Simulation summary

Task: estimate the r2SCAN+rVV10 result for perovskite SrTiO3 with 1 Sr replaced by Ba in a supercell of 4 formula units ((001) film at +1% biaxial strain, space group Pmm2) (remark: not checked against measurements; for one orientation of the dopants).
Answer: average Ba–ligand bond length 2.807 Å, smallest nearest-neighbor distance around Ba 2.742 Å, effective co-ordination number of barium 11.9, maximum deviation of barium from its ideal crystallographic position 0.08 Å, average Sr–ligand bond length 2.769 Å and smallest nearest-neighbor distance around Sr 2.675 Å